Computed values

a free-standing (001) film of 5 cation layers cut from anatase (I41/amd) TiO2, bare | LDA on r2SCAN+rVV10 geometries (remark: not checked against measurements; these methods wrongly put other TiO2 phases below rutile) | energy relative to the bulk rutile (P42/mnm) phase 437.4 meV per cation | energy of the crystal that it was cut from relative to the bulk rutile (P42/mnm) phase -35.8 meV per cation